Simulation summary

According to r²SCAN, double perovskite TaScCa₂O₆ has an rms vibrational amplitude of Ta in the a direction at 298 K of 0.055 Å, a square root of the b-axis mean-square displacement of Ta at 298 K of 0.053 Å, an rms thermal displacement of Ta atoms parallel to c at 298 K of 0.055 Å, an rms vibrational amplitude of O in the a direction at 298 K of 0.079 Å, a square root of the b-axis mean-square displacement of O at 298 K of 0.080 Å and an rms thermal displacement of O atoms parallel to c at 298 K of 0.082 Å.